Simulation summary

Compound & Space group & System & Functional & Remark & Result \\
\hline
SiFN(CH3)2* on Si-terminated NbSi2(10-12) & - & - & r2SCAN+rVV10//rev-vdW-DF2 & the same calculation in rev-vdW-DF2 missed its lab check & formation energy with respect to gaseous CH4, NH3, SiH4, HF and H2 -0.84 eV \\
gas-phase reaction Be(NEtMe)2 → BeH(NEtMe) + MeN=CHMe & - & - & ωB97M(2)//PBE0-D3(BJ) & not checked against measurements & ΔH(298 K) of reaction 169.5 kJ mol⁻¹ \\
Si at the Σ17 (410)[001] symmetric tilt grain boundary in fcc Cu & - & substituting for Cu, 3.79 solute atoms per nm² & LAK + Landauer transport & the same calculation in r2SCAN missed its lab check on pure metals' clean boundaries; may not be converged & excess specific resistance relative to the clean boundary 0.19 fΩ m²; resistance–area product (RA) 0.323 fΩ m²; 1 − T̄ (T̄ = mean electron transmission probability) 26.8 %; conductance per area from the Landauer formula 0.8292 ×10¹⁵ S/m² \\
clean Pt(111) surface & - & etch step CH3F(g) → CH3 (on 1 Pt) + F (on 1 Pt) (CH3F breaking its C-F bond), cell area 1.07 nm² & transition-state theory on r2SCAN+rVV10 & not checked against measurements; its electronic state is in doubt & log10 r (r in s⁻¹ per free site) from the gas phase at 1 Torr, 25 °C -21.3; log10 r (r in s⁻¹ per free site) from the gas phase at 1 Torr, 250 °C -10.7; log10 r (r in s⁻¹ per free site) from the gas phase at 1 Torr, 600 °C -4.8; log10 of the surface reaction rate constant in s⁻¹ at 25 °C, from the adsorbed state -17.0; log10 of the surface reaction rate constant in s⁻¹ at 250 °C, from the adsorbed state -4.5; log10 of the surface reaction rate constant in s⁻¹ at 600 °C, from the adsorbed state 2.2 \\
OsO2 & Pa-3 & r2SCAN structure & HSE06 + Boltzmann transport with a constant relaxation time & the same calculation in r2SCAN missed its lab check on Hall coefficients for a constant mean free path & weak-field ordinary Hall coefficient at 295 K 2.52 ×10⁻¹⁰ m³/C \\
the gas-phase ion-pair formation e⁻ + WOF → WO⁺ + F⁻ + e⁻ & - & - & r2SCAN-D4//ωB97X-D3(BJ) & not checked against measurements & thermochemical onset at 0 K 10.62 eV \\
hydrogenated amorphous silicon nitride (a-SiN:H, 20 at.% H, Si44N62H26 supercell) & - & reaction Si-H + H2S → Si-SH + H2 of one molecule with one Si-H bond, one representative 1.47 Å bond, attacked Si coordinated by 1 H and 3 N, leaving H by 1 Si & PBE0-D3(BJ) on r2SCAN+rVV10 geometries & barely checked against measurements; the glass is a bond-switching model; other bonds change too; probably about 0.2 eV too low, to judge by coupled cluster on molecules; leaves out any barrier to the bond's final parting & transition state energy E_TS (referenced to the free gas and pristine glass) 1.83 eV; energy barrier relative to the most stable pre-reaction complex at the bond 1.71 eV \\
CH2OH* on Al-terminated RuAl(100) & - & - & optB88-vdW//rev-vdW-DF2 & the same calculation in rev-vdW-DF2 missed its lab check & ΔE_form with CH4, H2O and H2 gases as the energy reference 0.42 eV \\
4H-CSi & #186 & substitutional N impurity at the C site complexed with an O interstitial defect, 4H polytype, charge 0, spin 1/2, on the quasi-cubic site of C, about Cs symmetry, nucleus: Si with 1 N at 1.81 Å and 3 C at 1.87 Å, 2.73 Å from the atom with the most spin & HSE & this charge is never the stable one & spin density integrated over the atom's Voronoi cell 0.061 electrons; l = 0 projected spin population in the atom's PAW sphere 0.001 electrons; p-orbital spin population in the atom's PAW sphere 0.007 electrons; d-orbital spin population in the atom's PAW sphere 0.011 electrons \\
an intermediate of the gas-phase oxidative addition Ir(CH2CHCH2)(CO)2 + H2 → IrH2(CH2CHCH2)(CO)2 & - & singlet, with both the old and the new bonds & ωB97X-D3(BJ) & - & S − S(separated reactants) at 298 K and 1 bar -110.3 J/(mol K); overall charge on the first reactant's atoms by Hirshfeld (stockholder) partitioning -0.06 e \\
body-centered cubic W & - & diffusion of W-site Sn via W vacancies, path: the lowest for long-range travel & r²SCAN & the same calculation in PBEsol missed its lab check & lowest principal value of the elastic dipole difference, saddle point minus orientation-averaged ground state (positive = expansive) -3.4 eV; intermediate principal value of the saddle-point elastic dipole tensor relative to the orientation-averaged ground state (positive = expansive) 2.1 eV; largest eigenvalue of ΔP_ij = P_ij(saddle) − ⟨P_ij(ground state)⟩ averaged over orientations (positive for lattice expansion) 6.9 eV \\
Ruddlesden-Popper Sr3Ti2O7 with 1 Pb for Sr in 2 formula units & - & stress-free, space group P1, the ideal Ruddlesden-Popper cell's axes a ≤ b & LDA & not checked against measurements & lattice parameter a 3.850 Å; cell length b 3.858 Å; length of lattice vector c 20.123 Å; cell volume divided by the number of formula units 149.43 Å³; mean metal–anion–metal bridging angle between octahedra 176.1 degrees; largest deviation of α, β or γ from 90° 0.5 degrees \\
amorphous InGaZnO4 of low density (4.75 g/cm³) & - & Zn atom (bonded to 4 O; 3.42 Å from the defect) at interstitial H (charge +1; as a hydroxyl; nearest metals Zn at 2.5 Å, Ga at 2.6 Å, Zn at 2.6 Å, In at 2.6 Å and In at 2.8 Å) & HSE06 on r2SCAN geometries & such values missed their lab check; a learned potential made the glass & ⁶⁷Zn quadrupolar coupling constant C_Q 28.0 MHz \\
[CoF(OH)(H2O)4](aq) & - & octahedrally coordinated, quartet spin state & B3LYP-D4/C-PCM with no outer waters & - & distance from the most positive H to its bonded O atom 0.971 Å; zero-point energy 287.5 kJ mol⁻¹; Co coordination number 6 \\
dissociative ionization of gaseous Ta(GeH3)Cl4 to TaCl4⁺ + GeH3 + 2e⁻ by electron impact & - & - & PBE0-D3(BJ)//ωB97X-D3(BJ) & not checked against measurements & thermochemical onset at 0 K 8.95 eV \\
β-Si3N4 & P63/m & Si on N's site, on the N site with 3 Si neighbours at a mean 1.73 Å, net spin 1 μB at charge +2 and 0 μB at charge +1 & HISS & - & generalized coordinate change ΔQ, charge states +2/+1 1.20 amu^½ Å; maximum ionic displacement between the +2 and +1 charge states 0.12 Å \\
V_Se+V_Se pair on neighbouring sites spanning the layer of free-standing 1T-ZrSe2 monolayer & - & - & HSE & depends on the cell's size; the same atoms are lower as another defect; not checked against measurements & formation energy for q = 0 with μ_Se = E(bulk Se) 6.41 eV; zero-charge formation energy in Zr-rich growth conditions 1.71 eV; zero-charge formation energy in Se-rich growth conditions 6.41 eV \\
anatase TiO2 co-doped with 4 Al and 4 Ta on Ti sites per 8 formula units & - & most stable ordering identified (P2/c), optimized at zero stress, undistorted anatase axes labeled so that a ≤ b & GGA-PBEsol & the same calculation in r2SCAN+rVV10 missed its lab check & a-axis soft-mode frequency 299 1/cm; soft-mode frequency ω_s in the b direction 299 1/cm; soft phonon frequency for polarization along c 362 1/cm; relative contribution of the soft mode to the lattice dielectric constant along a 0.16; relative contribution of the soft mode to the lattice dielectric constant along b 0.16; fraction of the c-axis ionic permittivity due to the soft mode 0.54 \\
Ti2N & P42/mnm & Cu on Ti's site, rich limits set by the pure elements or spontaneous vacancies, ignoring other compounds & RPBE on r2SCAN geometries & not checked against measurements & dissolution energy of Cu from bulk Cu (Ti-rich) 3.06 eV; dissolution energy of Cu from bulk Cu (N-rich) 1.28 eV \\
pair of neutral Nb and Tl atoms in vacuum & - & head-on impact, CM-frame energies, lowest electronic state obtained & scalar-relativistic ωB97M-V & not checked against measurements; lacks spin-orbit coupling, which matters here & distance of closest approach at 1 eV 2.199 Å; distance of closest approach at 3 eV 2.067 Å; distance of closest approach at 10 eV 1.825 Å; distance of closest approach at 30 eV 1.554 Å; distance of closest approach at 100 eV 1.246 Å \\
nitrided SiO2 layer on (11-20)-oriented 4H-SiC & - & Si dangling bond (backed by two C and one N) (charge 0; spin moment 1 μB; 0.7 Å into the 4H-SiC from the interface; nearest its centre are Si at 0.0 Å, N at 1.8 Å and C at 1.9 Å) in a stack & PBEsol on HSE06 geometries & atoms' shifts narrowly missed their lab check; one small model of the interface & defect-induced initial-state N 1s core-level shift for one atom 3.4 Å from the defect center 0.00 eV; defect-induced initial-state O 1s core-level shift for one atom 3.5 Å from the defect center -0.01 eV; mean defect-induced chemical shift of the carbon 1s binding energy (initial state, 2 atoms at 3.5 Å from the defect centre) 0.01 eV; defect-induced initial-state C 1s core-level shift for one atom 3.6 Å from the defect center 0.02 eV \\
HexSH adsorbed on bare monoclinic WO3(001) & - & coverage 0.92 per nm², intact & r2SCAN+rVV10 & - & closest bonding distance of adsorbate S to surface W 2.82 Å; maximum change in C–H bond length upon adsorption 0.010 Å; maximum change in S–C bond length upon adsorption 0.010 Å \\
gaseous HCHO & - & - & ωB97X-D3(BJ) & - & μ 2.44 D \\
aqueous conversion of [Zr(C2H5NO2)(OH)2(H2O)4]²⁺ (distorted dodecahedral, singlet, ligand bound by 2 carboxyl O, protonated at amine N) to [Zr(C2H5NO2)(OH)2(H2O)3]²⁺ (octahedral, singlet, ligand bound by 1 carboxyl O, protonated at amine N) & - & balanced by liquid water; ligand, in any protonation state: glycinate & PBE0-D3(BJ)/SMD//B3LYP-D4 with no outer waters & not checked against measurements & ΔG° at 25 °C -9.9 kJ mol⁻¹ \\